DFT results

[DFT (PBEsol)] cesium sodium niobium oxide (CsNaNb₂O₆) (P4/mmm, No. 123) (remark: doubtful): hole mass (harmonic mean over directions) = 0.943 m_e
[DFT-LDA] yttrium scandium aluminum nitride (YScAl₂N₄) (P2/m, No. 10): hole mass (harmonic mean over directions) = 0.472 m_e, shear modulus (Hill average) = 137.0 GPa, Young's modulus (Hill average) = 342.0 GPa